Computed values

Q: What does harmonic transition-state theory on r2SCAN+rVV10//rev-vdW-DF2 give for the reaction Cu(dmap)2* → Cu(dmap)* + dmap* on Al/Cu-terminated θ-CuAl2(101) (dmap: 1-dimethylamino-2-propoxide) (remark: the same calculation in rev-vdW-DF2 missed its lab check on barriers; a bond is so stretched that an adsorbate may be little more than its pieces; it probably has a faster way to split)?
A: The log10 of the forward rate coefficient in s⁻¹ at 200 °C is 10.4, the log10 of the forward rate coefficient in s⁻¹ at 300 °C is 10.7 and the log10 of the forward rate coefficient in s⁻¹ at 400 °C is 10.9.

Task: estimate the harmonic transition-state theory on RPBE//rev-vdW-DF2 result for *Ni(CO)₃ → *Ni(CO)₂ + *CO on the Al-terminated (100) facet of NiAl.
Answer: log10 of the forward rate coefficient in s⁻¹ at 200 °C 12.6, log10 of the forward rate coefficient in s⁻¹ at 300 °C 12.6, log10 of the forward rate coefficient in s⁻¹ at 400 °C 12.6 and lg(k_rev/s⁻¹) at 300 °C, site-normalised, unit coverages 3.9

Q: What does harmonic transition-state theory on rev-vdW-DF2 give for N₂H₄* + Br* -> NH₂NH* + HBr* on Hf/N-terminated HfN (100) (remark: this method missed its lab check on barriers; freeing the products takes more than this barrier; the path's real top is probably higher; probably too high; only an estimate, as no saddle converged; a reactant or product has no intact minimum)?
A: The log10 of the forward rate constant in s⁻¹ at 200 °C, per site at unit coverages is -1.5, the log10 of the forward rate constant in s⁻¹ at 300 °C, per site at unit coverages is 1.3 and the log10 of the forward rate constant in s⁻¹ at 400 °C, per site at unit coverages is 3.3.

Q: What does harmonic transition-state theory on rev-vdW-DF2 give for the reaction Si2Cl6* → SiCl2SiCl3* + Cl* on Si-terminated Mo3Si(110) precovered with 5.2 I per nm² (1.35 nm² cell) (remark: this method missed its lab check on clean surfaces' barriers; a lower path may have been missed; only an estimate, as no saddle converged; may be too fast, as any rise to the separated fragments isn't counted)?
A: The log10 of the forward rate coefficient in s⁻¹ at 200 °C is 1.5, the log10 of the forward rate coefficient in s⁻¹ at 300 °C is 3.3, the log10 of the forward rate coefficient in s⁻¹ at 400 °C is 4.6 and the log₁₀ of the reaction probability per gas-surface collision at 300 °C, without blocking by the layer is -8.6.

Q: What does harmonic transition-state theory on optB88-vdW//rev-vdW-DF2 give for Mo((CH₃)₃CN)2(N(CH₃)₂)2* dissociating to Mo((CH₃)₃CN)2(N(CH₃)₂)* + N(CH₃)₂* on Mo(321) with θ(Al) = 5.4 nm⁻² (cell cross-section 1.67 nm^2) (remark: the same calculation in rev-vdW-DF2 missed its lab check on clean surfaces' barriers; may be too fast, as any rise to the separated fragments isn't counted)?
A: The log10 of the forward rate coefficient in s⁻¹ at 200 °C is 12.6, the log10 of the forward rate coefficient in s⁻¹ at 300 °C is 12.8, the log10 of the forward rate coefficient in s⁻¹ at 400 °C is 12.9 and the log10 of the reactive sticking coefficient at 300 °C is 0.0.

Q: What does harmonic transition-state theory on optB88-vdW//rev-vdW-DF2 give for the reaction Ti(CH3CH(CH2)O)(CH3CH(CH3)O)3* → Ti(CH3CH(CH3)O)3* + CH3CH(CH2)O* on Si/Ti-terminated Ti5Si3(0001) (remark: the same calculation in rev-vdW-DF2 missed its lab check on barriers; the program warned about an electronic state; the barrier may be too low, as DFT didn't follow the whole path)?
A: The log10 of the forward rate coefficient in s⁻¹ at 200 °C is 9.5, the log10 of the forward rate coefficient in s⁻¹ at 300 °C is 10.2, the log10 of the forward rate coefficient in s⁻¹ at 400 °C is 10.6 and the lg(k_rev/s⁻¹) at 300 °C, site-normalised, unit coverages is 1.6.

Task: estimate the harmonic transition-state theory on rev-vdW-DF2 result for the reaction AlI3* → AlI2* + I* on Al-terminated γ-TiAl(110) precovered with 8.8 Cl per nm² (cell cross-section 1.37 nm^2) (remark: this method missed its lab check on clean surfaces' barriers; the surface itself rearranges; the layer rearranges into a higher form than its reference, and a lower one may exist; the layer has a lower arrangement that the search missed; the search may have missed a lower arrangement of the layer; may include a further rebuilding of the surface; the layer is metastable; may be too fast, as any rise to the separated fragments isn't counted).
Answer: log10 of the forward rate coefficient in s⁻¹ at 200 °C 6.2, log10 of the forward rate coefficient in s⁻¹ at 300 °C 7.3 and log10 of the forward rate coefficient in s⁻¹ at 400 °C 8.1

Q: What does harmonic transition-state theory on r2SCAN+rVV10//rev-vdW-DF2 give for the decomposition of Si₂H₆* to SiH₃SiH₂* + H* over silicon-terminated NiSi₂(111) with preadsorbed nickel (15.6 atoms/nm²) (cell cross-section 1.15 nm^2) (remark: the same calculation in rev-vdW-DF2 missed its lab check on clean surfaces' barriers; the surface itself rearranges; an adsorbate has partly split)?
A: The log10 of the forward rate coefficient in s⁻¹ at 200 °C is 8.5, the log10 of the forward rate coefficient in s⁻¹ at 300 °C is 9.4 and the log10 of the forward rate coefficient in s⁻¹ at 400 °C is 10.0.

Task: estimate the harmonic transition-state theory on rev-vdW-DF2 result for the reaction Al(CH3)* → Al* + CH3* on Al-terminated Ni2Al3(10-11) (remark: this method missed its lab check on barriers; the barrier may be too low, as DFT didn't follow the whole path).
Answer: log10 of the forward rate coefficient in s⁻¹ at 200 °C 4.6, log10 of the forward rate coefficient in s⁻¹ at 300 °C 5.9, log10 of the forward rate coefficient in s⁻¹ at 400 °C 6.8 and lg(k_rev/s⁻¹) at 300 °C, site-normalised, unit coverages 4.4

Q: What does harmonic transition-state theory on rev-vdW-DF2 give for the elementary step Al(N(CH₃)₂)3Cl(ads) → Al(N(CH₃)₂)3(ads) + Cl(ads) on η2-CuAl(001) with Al/Cu termination, axes ordered b < c < a (remark: this method missed its lab check on barriers)?
A: The log10 of the forward rate coefficient in s⁻¹ at 200 °C is 2.5, the log10 of the forward rate coefficient in s⁻¹ at 300 °C is 4.5, the log10 of the forward rate coefficient in s⁻¹ at 400 °C is 5.9 and the lg(k_rev/s⁻¹) at 300 °C, site-normalised, unit coverages is 3.5.

Task: estimate the harmonic transition-state theory on RPBE//rev-vdW-DF2 result for the reaction CoCp2* → Co(Cp)* + (Cp)* on Co/Si-terminated CoSi(100) precovered with 5.1 CH3 per nm² (1.56 nm² cell) (remark: a lower path may have been missed; DFT didn't follow the whole path; may be too fast, as any rise to the separated fragments isn't counted; the reactant is unbound in this method, so this means little).
Answer: log10 of the forward rate coefficient in s⁻¹ at 200 °C -11.0, log10 of the forward rate coefficient in s⁻¹ at 300 °C -6.7 and log10 of the forward rate coefficient in s⁻¹ at 400 °C -3.7

Task: estimate the harmonic transition-state theory on r2SCAN+rVV10//rev-vdW-DF2 result for the surface reaction SiH₃CH₃(a) → CH₃(a) + SiH₃(a) on Si-terminated NbSi₂(101̄2) with F preadsorbed at 16.3 atoms nm⁻² (cell cross-section 1.53 nm^2) (remark: the same calculation in rev-vdW-DF2 missed its lab check on clean surfaces' barriers; the surface itself rearranges; it may split as it lands; the layer has a lower arrangement that the search missed; the layer rearranges into a higher form than its reference, and a lower one may exist; may include a further rebuilding of the surface; a lower path, on which other bonds change too, may exist).
Answer: log10 of the forward rate coefficient in s⁻¹ at 200 °C -41.8, log10 of the forward rate coefficient in s⁻¹ at 300 °C -32.5 and log10 of the forward rate coefficient in s⁻¹ at 400 °C -26.0

Task: estimate the harmonic transition-state theory on optB88-vdW//rev-vdW-DF2 result for the bond scission of adsorbed Pt(C₂H₅)F₅ that gives Pt(C₂H₄)F₅* and H* on platinum (111) (remark: the same calculation in rev-vdW-DF2 missed its lab check on barriers; further bonds break past the saddle).
Answer: log10 of the forward rate coefficient in s⁻¹ at 200 °C 1.9, log10 of the forward rate coefficient in s⁻¹ at 300 °C 3.7, log10 of the forward rate coefficient in s⁻¹ at 400 °C 5.0 and lg(k_rev/s⁻¹) at 300 °C, site-normalised, unit coverages 6.4

Task: estimate the harmonic transition-state theory on RPBE//rev-vdW-DF2 result for SiCl₄(ads) → SiCl₃(ads) + Cl(ads) on Si-terminated TaSi₂(101̄2), CH₃-precovered at 6.5 nm⁻² (cell cross-section 1.53 nm^2) (remark: the surface itself rearranges; the barrier may be too low, as DFT didn't follow the whole path; may be too fast, as any rise to the separated fragments isn't counted; the reactant is unbound in this method, so this means little).
Answer: log10 of the forward rate coefficient in s⁻¹ at 200 °C -0.3, log10 of the forward rate coefficient in s⁻¹ at 300 °C 2.1 and log10 of the forward rate coefficient in s⁻¹ at 400 °C 3.8

Q: What does harmonic transition-state theory on RPBE//rev-vdW-DF2 give for the bond scission of adsorbed CF₃C(O)₂CHC(CF₃)O that gives CF₃C(O)₂CC(CF₃)O* and H* on iridium (100)?
A: The log10 of the forward rate coefficient in s⁻¹ at 200 °C is 8.1, the log10 of the forward rate coefficient in s⁻¹ at 300 °C is 8.9, the log10 of the forward rate coefficient in s⁻¹ at 400 °C is 9.6 and the lg(k_rev/s⁻¹) at 300 °C, site-normalised, unit coverages is 6.2.

Q: What does harmonic transition-state theory on r2SCAN+rVV10//rev-vdW-DF2 give for the reaction HI* → H* + I* on Mo/Si-terminated tetragonal MoSi₂(110) (remark: the same calculation in rev-vdW-DF2 missed its lab check on barriers)?
A: The log10 of the forward rate coefficient in s⁻¹ at 200 °C is 11.3, the log10 of the forward rate coefficient in s⁻¹ at 300 °C is 11.6, the log10 of the forward rate coefficient in s⁻¹ at 400 °C is 11.7, the lg(k_rev/s⁻¹) at 300 °C, site-normalised, unit coverages is 0.8 and the log10 of the reactive sticking coefficient at 300 °C is 0.0.

Task: estimate the harmonic transition-state theory on optB88-vdW//rev-vdW-DF2 result for the reaction Ru(C2H5)Cp(CO)2* → Ru(cyclo[CCHCHCHCH])(C2H5)(CO)2* + H* on Ru(10-15) precovered with 1.8 (Cp) per nm² (cell cross-section 1.69 nm^2) (remark: the same calculation in rev-vdW-DF2 missed its lab check on clean surfaces' barriers; may be too fast, as any rise to the separated fragments isn't counted).
Answer: log10 of the forward rate coefficient in s⁻¹ at 200 °C 8.1, log10 of the forward rate coefficient in s⁻¹ at 300 °C 8.7, log10 of the forward rate coefficient in s⁻¹ at 400 °C 9.1 and log₁₀ of the reaction probability per gas-surface collision at 300 °C, without blocking by the layer 0.0

Q: What does harmonic transition-state theory on rev-vdW-DF2 give for the elementary step CH₂CH* → C₂H₂* + H* at the Co/Si-terminated (110) surface of CoSi₂ (remark: this method missed its lab check on barriers)?
A: The log10 of the forward rate coefficient in s⁻¹ at 200 °C is 6.2, the log10 of the forward rate coefficient in s⁻¹ at 300 °C is 7.3, the log10 of the forward rate coefficient in s⁻¹ at 400 °C is 8.2 and the lg(k_rev/s⁻¹) at 300 °C, site-normalised, unit coverages is 7.7.

Q: What does harmonic transition-state theory on r2SCAN+rVV10//rev-vdW-DF2 give for the reaction Sc(Me-amd)Cp2* → ScCp2* + Me-amd* on Sc/Si-terminated ScSi(010) (axes c < a < b) (Me-amd: N,N'-dimethylacetamidinate) (remark: the same calculation in rev-vdW-DF2 missed its lab check on barriers; an adsorbate's ring lies on the surface, and has nearly left its metal)?
A: The log10 of the forward rate coefficient in s⁻¹ at 200 °C is 4.9, the log10 of the forward rate coefficient in s⁻¹ at 300 °C is 6.5 and the log10 of the forward rate coefficient in s⁻¹ at 400 °C is 7.6.

Task: estimate the harmonic transition-state theory on optB88-vdW//rev-vdW-DF2 result for the reaction Si2Cl6* → 2 SiCl3* on Si-terminated IrSi(011) (axes b < a < c) precovered with 5.1 F per nm² (1.57 nm² cell) (remark: the same calculation in rev-vdW-DF2 missed its lab check on clean surfaces' barriers; only an estimate, as no saddle converged; may be too fast, as any rise to the separated fragments isn't counted).
Answer: log10 of the forward rate coefficient in s⁻¹ at 200 °C -13.0, log10 of the forward rate coefficient in s⁻¹ at 300 °C -8.5, log10 of the forward rate coefficient in s⁻¹ at 400 °C -5.4 and log₁₀ of the reaction probability per gas-surface collision at 300 °C, without blocking by the layer -19.6

Q: What does harmonic transition-state theory on optB88-vdW//rev-vdW-DF2 give for the reaction Ti(N(CH3)2)2(NH)Cl2* + H* → Ti(N(CH3)2)2(NH)Cl* + HCl* on N/Ti-terminated TiN(100) (remark: the same calculation in rev-vdW-DF2 missed its lab check on barriers; the path's real top is probably higher; only an estimate, as no saddle converged; a reactant or product has no intact minimum)?
A: The log10 of the forward rate constant in s⁻¹ at 200 °C, per site at unit coverages is -9.8, the log10 of the forward rate constant in s⁻¹ at 300 °C, per site at unit coverages is -5.7 and the log10 of the forward rate constant in s⁻¹ at 400 °C, per site at unit coverages is -2.8.

Task: estimate the harmonic transition-state theory on optB88-vdW//rev-vdW-DF2 result for the elementary reaction WOF₄* → WF₄* + O* on Si-terminated WSi₂(112) (tetragonal phase) at a preadsorbed Si coverage of 14.5 nm⁻² (cell cross-section 1.24 nm^2) (remark: the same calculation in rev-vdW-DF2 missed its lab check on clean surfaces' barriers; an adsorbed state may be short-lived; the search may have missed a lower arrangement of the layer; only an estimate, as no saddle converged; may be too fast, as any rise to the separated fragments isn't counted).
Answer: log10 of the forward rate coefficient in s⁻¹ at 200 °C 7.0, log10 of the forward rate coefficient in s⁻¹ at 300 °C 7.9 and log10 of the forward rate coefficient in s⁻¹ at 400 °C 8.5

Task: estimate the harmonic transition-state theory on RPBE//rev-vdW-DF2 result for hydrogen transfer to the surface (SiHCl₃* → SiCl₃* + H*) on Si-terminated C54-TiSi₂(111) with an initial Br adatom density of 8.8 nm⁻² (cell cross-section 1.36 nm^2) (remark: the surface itself rearranges; the layer has a lower arrangement that the search missed; the search may have missed a lower arrangement of the layer; may include a further rebuilding of the surface; the layer is metastable; may be too fast, as any rise to the separated fragments isn't counted; the reactant is unbound in this method, so this means little).
Answer: log10 of the forward rate coefficient in s⁻¹ at 200 °C -9.8, log10 of the forward rate coefficient in s⁻¹ at 300 °C -5.8 and log10 of the forward rate coefficient in s⁻¹ at 400 °C -2.9

Task: estimate the harmonic transition-state theory on optB88-vdW//rev-vdW-DF2 result for the reaction H2* + Cl* → HCl* + H* on Ru/Si-terminated CsCl-type RuSi(110) precovered with 8.2 Cl per nm² (cell cross-section 0.97 nm^2) (remark: the same calculation in rev-vdW-DF2 missed its lab check on clean surfaces' barriers; the layer rearranges into a higher form than its reference, and a lower one may exist; the surface itself rearranges; the layer has a lower arrangement that the search missed; the search may have missed a lower arrangement of the layer).
Answer: log10 of the forward rate constant in s⁻¹ at 200 °C, per site at unit coverages 2.6, log10 of the forward rate constant in s⁻¹ at 300 °C, per site at unit coverages 4.3 and log10 of the forward rate constant in s⁻¹ at 400 °C, per site at unit coverages 5.6

Task: estimate the harmonic transition-state theory on optB88-vdW//rev-vdW-DF2 result for the reaction Zr(Cp)* → Zr* + (Cp)* on Al-terminated D023-ZrAl3(110) (remark: the same calculation in rev-vdW-DF2 missed its lab check on barriers).
Answer: log10 of the forward rate coefficient in s⁻¹ at 200 °C -13.4, log10 of the forward rate coefficient in s⁻¹ at 300 °C -8.8, log10 of the forward rate coefficient in s⁻¹ at 400 °C -5.6 and lg(k_rev/s⁻¹) at 300 °C, site-normalised, unit coverages 8.1

Q: What does harmonic transition-state theory on RPBE//rev-vdW-DF2 give for the reaction RhCl(CO)2* → RhCl(CO)* + CO* on Si-terminated MnP-type RhSi(011) (axes b < a < c) precovered with 7.6 CH3 per nm² (cell cross-section 1.58 nm^2) (remark: the surface itself rearranges; the layer rearranges into a higher form than its reference, and a lower one may exist; the search may have missed a lower arrangement of the layer; the barrier may be far too high, as the top wasn't joined to the reactant; no saddle, as the path falls straight to the products; may be too fast, as any rise to the separated fragments isn't counted; the reactant is unbound in this method, so this means little)?
A: The log10 of the forward rate coefficient in s⁻¹ at 200 °C is 9.4, the log10 of the forward rate coefficient in s⁻¹ at 300 °C is 10.1 and the log10 of the forward rate coefficient in s⁻¹ at 400 °C is 10.6.

Q: What does harmonic transition-state theory on rev-vdW-DF2 give for the reaction AlH(CH3)2* → AlH(CH3)* + CH3* on Al/Co-terminated CoAl(110) precovered with 14.3 Al per nm² (0.91 nm² cell) (remark: this method missed its lab check on clean surfaces' barriers; it may split as it lands)?
A: The log10 of the forward rate coefficient in s⁻¹ at 200 °C is 11.5, the log10 of the forward rate coefficient in s⁻¹ at 300 °C is 11.7 and the log10 of the forward rate coefficient in s⁻¹ at 400 °C is 11.9.

Task: estimate the harmonic transition-state theory on optB88-vdW//rev-vdW-DF2 result for the surface reaction Al(C₂H₅)₃Cl(ads) + RuCl₃(ads) → Al(C₂H₅)₂Cl(ads) + Ru(C₂H₅)Cl₃(ads) on Al/Ru-terminated RuAl(110) (remark: the same calculation in rev-vdW-DF2 missed its lab check on barriers; a bond is so stretched that an adsorbate may be little more than its pieces; the barrier may be far too high, as the path may not begin at the reactant's lowest pose; no saddle, as the path falls straight to the products).
Answer: log10 of the forward rate constant in s⁻¹ at 200 °C, per site at unit coverages 10.1, log10 of the forward rate constant in s⁻¹ at 300 °C, per site at unit coverages 10.4 and log10 of the forward rate constant in s⁻¹ at 400 °C, per site at unit coverages 10.6

Task: estimate the harmonic transition-state theory on r2SCAN+rVV10//rev-vdW-DF2 result for the reaction CH2C(CH2)N* → CH2C(CH)N* + H* on Ni/Si-terminated NiSi(010) (axes b < a < c) (remark: the same calculation in rev-vdW-DF2 missed its lab check on barriers; the surface itself rearranges).
Answer: log10 of the forward rate coefficient in s⁻¹ at 200 °C 1.2, log10 of the forward rate coefficient in s⁻¹ at 300 °C 3.2, log10 of the forward rate coefficient in s⁻¹ at 400 °C 4.7 and lg(k_rev/s⁻¹) at 300 °C, site-normalised, unit coverages 6.7

Task: estimate the harmonic transition-state theory on rev-vdW-DF2 result for the reaction Mo((CH3)3CN)2(NH)* → Mo((CH3)3CNH)((CH3)3CN)N* on Mo/N-terminated β-Mo2N(001) (remark: this method missed its lab check on barriers).
Answer: log10 of the forward rate coefficient in s⁻¹ at 200 °C -2.9, log10 of the forward rate coefficient in s⁻¹ at 300 °C 0.0, log10 of the forward rate coefficient in s⁻¹ at 400 °C 2.0 and common logarithm of the rate constant of the back reaction in s⁻¹ at 300 °C 1.5

Q: What does harmonic transition-state theory on r2SCAN+rVV10//rev-vdW-DF2 give for the reaction Si2Cl6* → 2 SiCl3* on Ni-terminated δ-Ni2Si(100) (axes b < a < c) precovered with 1.9 PF3 per nm² (1.05 nm² cell) (remark: the same calculation in rev-vdW-DF2 missed its lab check on clean surfaces' barriers; close to its periodic image, so may depend on the cell's size; only an estimate, as no saddle converged)?
A: The log10 of the forward rate coefficient in s⁻¹ at 200 °C is 5.8, the log10 of the forward rate coefficient in s⁻¹ at 300 °C is 6.9, the log10 of the forward rate coefficient in s⁻¹ at 400 °C is 7.8 and the lg(k_rev/s⁻¹) at 300 °C, site-normalised, unit coverages is -13.1.

Task: estimate the harmonic transition-state theory on optB88-vdW//rev-vdW-DF2 result for the decomposition of surface-bound Si₃H₈ to surface-bound SiH₃SiH₂SiH₂ and H on Si-terminated PtSi(011) (b < a < c) bearing an Cl precoverage of 6.3 per nm² (cell cross-section 1.58 nm^2) (remark: the same calculation in rev-vdW-DF2 missed its lab check on clean surfaces' barriers; the surface itself rearranges).
Answer: log10 of the forward rate coefficient in s⁻¹ at 200 °C 1.2, log10 of the forward rate coefficient in s⁻¹ at 300 °C 2.8, log10 of the forward rate coefficient in s⁻¹ at 400 °C 3.9, lg(k_rev/s⁻¹) at 300 °C, site-normalised, unit coverages 8.1 and log₁₀ of the reaction probability per gas-surface collision at 300 °C, without blocking by the layer -9.5